At the r²SCAN + spin-orbit coupling level, CsMgSbCl6 (P312, No. 149) shows a spin-orbit-induced spin splitting in the valence band of 14 meV and a conduction-band spin splitting of 480 meV.

According to r2SCAN meta-GGA, ScNi2Ge2Si (I4/mmm, No. 139) has a volume per atom of 15.0 Å³/atom.

According to r²SCAN+U, CaCoPoO5 (C2/c, No. 15) has an effective mass of holes at 11° to the a-axis of 16 m₀ and a m*h,b of 22 m₀.

According to r²SCAN+U+rVV10, RbCdFeCl5 (C2/c, No. 15) has an enthalpy of formation of -1.51 eV per atom.

According to r²SCAN+rVV10, CuSO4 (P2_1/m, No. 11) has an enthalpy of formation of -1.16 eV per atom. Experiment gives CuSO4 (chalcocyanite, Pnma) a formation enthalpy of -1.333 eV/atom (298.15 K).

At the r²SCAN+rVV10 shifted to the HSE06 gap level, Na2AgPbCl8 (P-1, No. 2) shows a calculated E_onset − Eg of 0.03 eV, a photon energy hν at the 10 per micron onset of direct absorption of 1.69 eV, a linear absorption coefficient (direct transitions, 589 nm) of 1.0 per μm and a theoretical maximum power conversion efficiency of a 0.5 μm thick solar cell from direct absorption of 21.9 %.

At the r2SCAN meta-GGA level, Ca2IrPt3Sn4 (P-4m2, No. 115) shows a real relative permittivity (n² − k²) at 633 nm of -8.4 and a dielectric loss factor ε″ at 633 nm wavelength of 17.

At the r2SCAN meta-GGA level, LaRh3SnB (Cmcm, No. 63) shows an average QTAIM atomic volume of La of 22.2 Å^3, an average QTAIM atomic volume of Rh of 20.5 Å^3, an average QTAIM atomic volume of Sn of 20.3 Å^3 and an average QTAIM atomic volume of B of 7.2 Å^3.

According to r2SCAN meta-GGA, K2NaCo(CN)6 (P2_1/c, No. 14) has a zz component of the K electric-field-gradient tensor in its principal axis system of -1.10 ×10²¹ V/m², an asymmetry parameter of the electric field gradient at K of 0.88, an abs(CQ) for K of 1.60 MHz, a highest-frequency K NQR line of 0.896 MHz, a zz component of the Na electric-field-gradient tensor in its principal axis system of -0.169 ×10²¹ V/m² and an asymmetry parameter of the electric field gradient at Na of 0.29.

At the r2SCAN meta-GGA level, Sc4Ni2CuAg (R-3m, No. 166) shows a volume per atom of 17.0 Å³/atom.

According to HSE06 hybrid DFT, C14H18N4 (Pc, No. 7) has a calculated energy band gap of 3.62 eV.

According to r²SCAN+rVV10, Tl3HCl4 (Pmn2_1, No. 31) has a Tl 6s orbital occupancy per atom of 1.9, a VBM-referenced center of mass of the occupied Tl 6s partial DOS of -3.37 eV, a Tl 6p orbital occupancy per atom of 0.8, a H 1s orbital occupancy per atom of 0.5, a VBM-referenced center of mass of the occupied H 1s partial DOS of -6.03 eV and a Cl 3p orbital occupancy per atom of 5.4.